First-principles data

At the RPBE level, intergranular diffusion of N along the Σ9 (114)[1-10] symmetric tilt boundary in bcc Ta (remark: the same calculation in r2SCAN missed its lab check) shows an E_segr vs the solute in its ground-state site in bulk Ta (<0 = bound) of -0.49 eV.
At the optB88-vdW//rev-vdW-DF2 level, adsorbed CH3 on the Al/Sc-terminated (111) surface of Al3Sc at a cyclopentadienyl precoverage of 3.0 nm⁻² (2.03 nm² cell) (remark: the same calculation in rev-vdW-DF2 missed its lab check on clean surfaces; the surface itself rearranges; may include a further rebuilding of the surface) shows a binding energy to the surface (negative if bound) of -2.02 eV.
According to DFT (r2SCAN), O_i in the interfacial region of SiO2 on Si(111) (5.6 Å into the amorphous SiO2 from interface 2, bonded to 2 Si at charge 0, bonded to 2 Si at charge -2, Fermi level at the VBM of Si, against O2 molecules) (remark: one site in one model; the defect moves or rebonds away from this site; its depth differs with its charge; not checked against measurements) has an E_form(q = -2) of 0.78 eV.
According to RPBE on rescaled r2SCAN geometries, a freestanding 0.76 nm (10-10) film of Ti (space group P6_3/mmc) (6 atomic layers, both faces Ti-terminated and cut 0.85 Å above the next layer, 300 K, current along [0001]) (remark: not checked against measurements; a lower magnetic state may have been missed; the relaxation wasn't fully converged; functionals differ widely on its moments) has a width-normalised ballistic conductance for a chemical potential shift of -0.2 eV of 3.98 G₀/nm, a width-normalised ballistic conductance for a chemical potential shift of -0.1 eV of 5.17 G₀/nm, a width-normalised ballistic conductance for a chemical potential shift of +0.1 eV of 7.50 G₀/nm and a width-normalised ballistic conductance for a chemical potential shift of +0.2 eV of 8.38 G₀/nm.
According to DFT (r2SCAN), a Zn atom (bonded to 4 O; 2.59 Å from the defect) at interstitial H (charge -1; as a hydroxyl; nearest metals Zn at 2.5 Å, Zn at 2.6 Å, Zn at 2.6 Å, In at 2.7 Å and In at 2.8 Å) in amorphous indium-zinc oxide (2:1 In:Zn) (remark: such values missed their lab check; a learned potential made the glass; it may ionize in a larger cell; metals trap two of the electrons, and in HSE06 such forms are almost never as stable as charge +1) has a ⁶⁷Zn NQCC (C_Q) of 34.5 MHz and a quadrupolar asymmetry parameter ηQ of 0.59.
According to DD-PBE0 on r2SCAN geometries, interstitially incorporated Nb in amorphous Si3N4 (mean over cells' lowest sites) (remark: not checked against measurements; a learned potential made the glass; the guest binds to a flaw of the glass in some cells) has a transition level ε(4+/3+) measured from the VBM of 0.79 eV, a transition level ε(3+/2+) measured from the VBM of 1.32 eV, a transition level ε(2+/+) measured from the VBM of 2.14 eV and a transition level ε(+/0) measured from the VBM of 2.69 eV.
According to r2SCAN+rVV10, the reaction O(g) → O(surface) on cubic TaN(100) + 7.8 O/nm² (adsorbed on the bare surface) (0.77 nm² cell) (remark: not checked against measurements; a rebuilt layer, which a real surface needn't reach; r2SCAN+rVV10's magnetism here may be an artefact; the starting surface has a lower form) has an integral reaction energy at this coverage, averaged from zero coverage of -7.24 eV.
At the r2SCAN+rVV10//rev-vdW-DF2 level, O adatom on Mo(321) precovered with 10.8 O atoms per nm² (1.67 nm² cell) (remark: the same calculation in rev-vdW-DF2 missed its lab check on clean surfaces; the clean surface's cell may differ in width) shows an adsorption energy difference from the bare surface (positive if weaker) of 0.66 eV.
At the optB88-vdW//rev-vdW-DF2 level, the reaction TiCl4(gas) + 2 SiH3CH3(gas) ⟶ TiSi2(solid) + 2 CH4(gas) + 4 HCl(gas) (remark: this method missed its lab check, putting depositions too far uphill) shows an electronic energy change of the reaction, ΔE of 2.89 eV, a reaction free energy at 200 °C with each gas at 1 bar of 1.36 eV, a reaction free energy at 300 °C with each gas at 1 bar of 1.03 eV and a reaction free energy at 400 °C with each gas at 1 bar of 0.71 eV.
At the r2SCAN ΔSCF on HSE06 geometries level, a Ga atom (bonded to 3 N at 1.93 to 1.96 Å; 1.9 Å from the defect's centre; 4.4 Å into the GaN from the interface) (the higher in binding energy of 2 such) at an N vacancy (charge +1; 3.4 Å into the GaN from the interface) in a stack of SiO2/GaN(1-100) interface (remark: atoms' shifts narrowly missed their lab check; one small model of the interface) shows a Ga 2p binding energy shift with respect to the same atom without the defect of 0.45 eV.
At the HSE06-D3(BJ)//r2SCAN+rVV10 level, the etch step (*Si)3SiBr + HF(g) → (*Si)2SiBrF + *SiH (HF breaking the Si-Si back bond) on Si(111), with one Br on each top Si atom (1.15 nm² cell) (remark: not checked against measurements; other bonds change too; the product probably lies well above its usual form) shows an energy change on forming the product from the separated reactants of 0.94 eV.
At the DFT (r2SCAN) level, an In atom (with a share of the trapped electrons; neighbours O at 2.20, 2.23, 2.26 and 2.45 Å; nearest metal Zn at 2.65 Å; 3.23 Å from the defect) at interstitial H (charge -1; as a hydroxyl; nearest metals Zn at 2.5 Å, Zn at 2.6 Å, In at 2.8 Å, Ga at 3.0 Å and In at 3.2 Å) in amorphous InGaZnO_x (In/Ga/Zn molar ratio 2/1/3) (remark: a learned potential made the glass; it may ionize in a larger cell; metals trap two of the electrons, and in HSE06 such forms are almost never as stable as charge +1; includes a lasting rearrangement of the glass) shows a ns(defect) − ns(no defect) within the same atom's sphere of 0.22.
At the r2SCAN+rVV10 level, the band of the antisymmetric deformation of CH3 bonded to Si (6 modes per cell) at the reacting site before the step O-SiMe3* + Si2Cl6 → O-Si(SiCl3)Cl2* + SiMe3Cl (earlier: SiMe3(NMe2) binds at O-H and loses NMe2 as HNMe2; SiCl3 = trichlorosilyl) on (101)-oriented alpha-cristobalite SiO2 with 4.9 Q3 Si-OH surface sites per nm² (1.6 nm² cell) (remark: such values missed their lab check in r2SCAN+rVV10) shows an intensity-weighted centroid of the harmonic frequencies of 1455 cm⁻¹ and a harmonic frequency with H replaced by D of 1049 cm⁻¹.
According to DFT (r2SCAN), a V_O filled by one H in amorphous Sn-Zn-O, Sn:Zn = 1:1 (mean over sites) (remark: a learned potential made the glass; not checked against measurements) has a reaction energy per H atom for vacancy filling by H2 gas (negative if favourable), vacancy charge 0 empty and +1 filled, EF at the conduction band minimum of -0.30 eV and a reaction energy per H atom for vacancy filling by H2 gas (negative if favourable), vacancy charge +2 empty and +1 filled, EF at the conduction band minimum of -0.24 eV.
At the r2SCAN on HSE06 geometries level, the Hf_Ge–H_i center in α-quartz GeO2 (space group P3_121) (charge 0, spin 1/2, about C1 symmetry, nucleus: O with 2 Ge at 1.73 to 1.76 Å, 1.76 Å from the atom with the most spin) (remark: this charge is never the stable one; in a test radical the isotropic part was over 25% off the all-electron value) shows a Fermi contact hyperfine coupling a_iso of ¹⁷O of -34.5 MHz and an anisotropic ¹⁷O hyperfine coupling constant b (A∥ = a + 2b) of -9.34 MHz.
At the G0W0@ωB97X-D3(BJ)//ωB97X-D3(BJ) level, gaseous Zr(iPr)Cl3 (name: trichloro(isopropyl)zirconium) (remark: not checked against measurements) shows a BE of occupied level 7 (levels counted from the highest, degeneracies grouped) of 13.1 eV, a BE of occupied level 8 (levels counted from the highest, degeneracies grouped) of 13.3 eV, a BE of occupied level 9 (levels counted from the highest, degeneracies grouped) of 14.2 eV, a BE of occupied level 10 (levels counted from the highest, degeneracies grouped) of 14.6 eV, a BE of occupied level 11 (levels counted from the highest, degeneracies grouped) of 15.4 eV and a BE of occupied level 12 (levels counted from the highest, degeneracies grouped) of 15.9 eV.
At the HSE06-D3(BJ)//r2SCAN+rVV10 level, the reaction GaCl3(g) + H* → GaCl2* + HCl(g) (exchange with a surface group; the molecule's Cl atom bonds to the surface group's H atom, and the rest of the molecule stays on the surface) at a surface In atom on H/InN(0001) (H on three top atoms in four, 1.30 nm² cell) (remark: not checked against measurements) shows an energy of adsorption before reaction, with negative values for bound states of -1.87 eV and an energy of the separated products relative to the separated reactants of -1.32 eV.
According to DD-PBE0 on HSE06 geometries, the point defect Sr_Al in w-AlN (charge +1, spin 1, about Cs symmetry, nucleus: Al with 4 N at 1.85 to 1.94 Å, 1.94 Å from the atom with the most spin, mean of 2 alike) (remark: the isotropic part lacks core polarization) has a ²⁷Al isotropic hyperfine coupling constant of -10.1 MHz and a ²⁷Al anisotropic hyperfine constant b (A∥ = a + 2b) of 0.40 MHz.
At the r2SCAN+rVV10 level, AlEt3 adsorbed on bare GaN(10-10) (coverage 1.01 per nm², intact) (remark: at best metastable, as a reacted form is lower in r2SCAN+rVV10) shows a length of the shortest adsorbate-to-surface C-Ga bond of 2.18 Å, a length of the shortest adsorbate-to-surface Al-N bond of 1.90 Å, a largest change in Al-C bond length on adsorption of 0.266 Å and a largest change in C-H bond length on adsorption of 0.025 Å.
At the HSE06 on r2SCAN geometries level, an O atom (neighbours Zn at 1.81 Å (which has 3 O), Zn at 1.91 Å (4 O), Zn at 1.95 Å (4 O); 3.3 Å from the defect) at an O vacancy with one H 2.0 Å away (charge 0; as H on metal; the missing O was bonded to 4 Zn; the metals nearest to the vacant site are Zn at 1.9 Å, Zn at 1.9 Å, Zn at 2.3 Å, Zn at 2.4 Å and Zn at 3.4 Å) in amorphous indium-zinc oxide (1:5 In:Zn) (remark: a learned potential made the glass; it may ionize in a larger cell; this form is never the stable one in HSE06) shows an atomic s spin population ρs in the PAW sphere of 0.003 electrons and a p-orbital spin population in the atom's PAW sphere of 0.023 electrons.
At the hybrid DFT (HSE06) level, the Mg_Zr–N_O center in monoclinic ZrO2 (space group P2_1/c) (charge 0, spin 1/2, on the O site with 3 Zr at a mean 2.09 Å, about C1 symmetry, nucleus: O with 1 N at 1.37 Å, 1 Mg at 2.16 Å and 1 Zr at 2.22 Å, 1.37 Å from the atom with the most spin) shows a smallest-magnitude principal value of the ¹⁷O hyperfine tensor of 12.9 MHz, a ¹⁷O principal hyperfine coupling constant (middle by magnitude) of 16.6 MHz, a ¹⁷O A-tensor eigenvalue of largest magnitude of -85.9 MHz and an A_iso^core(¹⁷O) of 26.4 MHz.
At the r2SCAN+rVV10 level, an N atom (bonded to 2 C and Hf, and to Si of the surface) of intact adsorbed Hf(NMe2)4 on amorphous Si3N4 with 4.3 F and 4.3 NH per nm² (coverage 0.86 per nm²) (remark: one small patch, and a learned potential made the glass; the surface is metastable, as it has a lower form) shows an interatomic distance between bonded N and C atoms of 1.48 Å, an interatomic distance between bonded N and Hf atoms of 2.31 Å, an adsorbate–substrate bond distance d(N–Si) of 1.96 Å and a z − z(top heavy atom of the adsorbate-free surface) of 0.3 Å.
At the HSE06 ΔSCF on r2SCAN+rVV10 geometries level, a surface Al atom (bonded to 3 O, and to F of the adsorbate; 0.2 Å below the adsorbate-free surface's top heavy atom) beside intact adsorbed WF6 on clean amorphous Al2O3 (coverage 0.90 per nm²) (remark: its lab check passed, but had no case like this; one small patch, and a learned potential made the glass; partly dissociated, with a bond stretched by over 18%; at best metastable, as a reacted form is lower) shows a ΔEB(Al 2p3/2) relative to the substrate line of 0.48 eV.
According to HSE06 (partly with r2SCAN force constants) + T-matrix and Boltzmann transport, B on O's site in wurtzite ZnO (space group P63mc) (charge +3, B relaxed off the site, like an interstitial beside a vacancy, no free-carrier scattering, averaged over directions) (remark: the same calculation in r2SCAN missed its lab check on dopants that give free carriers; the defect's scattering is probably a little low; from a small supercell, whose images affect the defect strongly; the force constants are rough) has a defect concentration giving ΔκL/κL,0 = −10% at 300 K of 2.9e+18 cm⁻³ and a defect concentration giving ΔκL/κL,0 = −50% at 300 K of 4.7e+19 cm⁻³.